Calculated properties

* Ni2Si/AlP (110) stack: r2SCAN with HSE06 band edges (remark: this method failed a lab check: a barrier's change between two contacts on one III–V crystal; this method failed a lab check: a barrier's change between two nitrides or other such compounds on Si or Ge) electron barrier 0.565 eV, hole barrier 1.69 eV
* Ga0.25In0.75P–Ga0.4375In0.5625As heterointerface, strained to InP (110): HSE06 + SOC electron barrier from the first layer into the second -0.268 eV, hole barrier from the first layer into the second -0.386 eV, theoretical first layer's gap 1.26 eV, theoretical second layer's gap 0.608 eV